Calculated properties

* HF₂⁻ attack on Si(OH)₃-OH in aqueous solution with Si–O bond cleavage, associative pathway, 4 additional explicit waters, etchant concentration 1 mol/L: PBE0-D3(BJ)/SMD//B3LYP-D4 (remark: this method missed its lab check) complexation free energy at 25 °C (reactant complex minus separated reactants) 1.4 kJ mol⁻¹, ΔG at 25 °C from the separated reactants to the first transition state (Si–F bond formation with hydrogen transfer) 51.3 kJ mol⁻¹, G_rel of the 1st intermediate (adduct, T = 25 °C, referenced to separated reactants) 31.3 kJ mol⁻¹, relative Gibbs energy of the adduct INT2 (25 °C, separated reactants as zero) 23.5 kJ mol⁻¹, Gibbs energy ΔG of the Si–O bond-breaking transition state TS3 at 25 °C referenced to infinitely separated reactants 27.8 kJ mol⁻¹, ΔG of the product complex vs. separated reactants (25 °C) -10.8 kJ mol⁻¹